- CoPd<sub>2</sub>Cs<sub>2</sub>S<sub>4</sub> (No. 69): r²SCAN0 highest spin moment of any atom 1.127 μB
- Rh4Zn3Al (I4/mmm): PBEsol elastic tensor component C<sub>33</sub> 294.5 GPa, elastic tensor component C<sub>44</sub> 120.5 GPa, Poisson's ratio (Voigt–Reuss–Hill average) 0.298, polycrystalline longitudinal elastic wave velocity v<sub>l</sub> 5.752 km/s, isotropic aggregate V<sub>S</sub> 3.088 km/s, Debye characteristic temperature from elastic data 435.3 K